Simulation summary

The (1 0 0) surface of MnSeO₃ [Pnma, no. 62] (12.0 Å thick film) was studied in GGA-PBEsol (remark: not the ground state), where its ionization energy equals 5.20 eV.
Within GGA-PBEsol, the (110) surface of Ni2GeSi [Pmm2] (9.0 Å film) is found to have a calculated band gap of 0.00 eV.